Computed values

Crystal  Symmetry  System  Functional  Remark  Result
Au2Se4SiZn  I-4  -  r2SCAN  doubtful: the gap is so narrow that the bands may be inverted  harmonic average of the effective mass of holes over crystal directions 0.134 mₑ
GeHfN8Si4  Pm  -  GFN1-xTB (tight binding)  doubtful  harmonic average of the effective mass of holes over crystal directions 2.459 mₑ
ordered GeS0.25Se0.75  Pm  -  LDA  -  harmonic average of the effective mass of holes over crystal directions 0.566 mₑ
Al2Ga3InN6  Cm  +2% biaxial (001) strain at constant perpendicular cell length  mBJ  doubtful  harmonic average of the effective mass of holes over crystal directions 0.809 mₑ
ScInGaN3  C2/m  -  PBE  -  harmonic average of the effective mass of holes over crystal directions 0.467 mₑ
NaCl-type barium sulfide  -  +1.5% biaxial (001) strain at constant perpendicular cell length  WC  -  harmonic average of the effective mass of holes over crystal directions 0.539 mₑ; elastic strain energy 5.491 meV per atom; average in-plane stress (tensile positive) 1.727 GPa
ordered Cd0.2Mg0.8O  I-4m2  under biaxial strain of -2.4% in the (001) plane  LDA  doubtful  harmonic average of the effective mass of holes over crystal directions 1.329 mₑ
Al2GaN3  P3m1  -  PBEsol  -  harmonic average of the effective mass of holes over crystal directions 0.713 mₑ
N8Si3Zr3  R3  constrained to the Zr3Ge3N8 lattice  BLYP  doubtful  harmonic average of the effective mass of holes over crystal directions 2.394 mₑ
ordered RbCl0.6Br0.4  Immm  under biaxial strain of +1% in the (001) plane  optB88-vdW  doubtful  harmonic average of the effective mass of holes over crystal directions 1.984 mₑ
cesium silver indium chloride double perovskite  -  under biaxial strain of +1.5% in the (001) plane  PBE  doubtful  harmonic average of the effective mass of holes over crystal directions 0.827 mₑ
TaNbN2  Imm2  -  PBEsol  -  harmonic average of the effective mass of holes over crystal directions 0.158 mₑ; polycrystalline shear modulus in the Voigt-Reuss-Hill approximation 259.8 GPa; modulus of elasticity (Hill average) 625.1 GPa; VRH Poisson's ratio 0.203; aggregate compressional wave velocity VP 7.699 km/s
ordered SnS1.75Se0.25  Cm  under uniaxial strain of -2% in the [001] direction  LDA  -  harmonic average of the effective mass of holes over crystal directions 0.582 mₑ; elastic strain energy 3.390 meV per atom; uniaxial stress (tension positive) -2.491 GPa
InNbC2  P63mc  +2.4% biaxial strain in the (11-20) plane  PBEsol  -  harmonic average of the effective mass of holes over crystal directions 1.762 mₑ; elastic strain energy 11.96 meV per atom; average in-plane stress (tensile positive) 5.346 GPa
N2SZr2  P63/mmc  under +1.5% shear between [1-100] and [11-20]  LDA  -  harmonic average of the effective mass of holes over crystal directions 0.450 mₑ; elastic strain energy 0.669 meV per atom; shear stress component 1.007 GPa
In2GaAlO6  R3  +1.2% biaxial strain in the (0001) plane  PBEsol  doubtful  harmonic average of the effective mass of holes over crystal directions 1.880 mₑ